DFT results

## NaLaGe₂O₆ (I4̄2m)
DFT (r2SCAN) results
remark: doubtful
hole mass (harmonic mean over directions): 1.653 m_e

## V5Ga2As (Pbam)
DFT (PBE) results
volume: 14.0 Å³/atom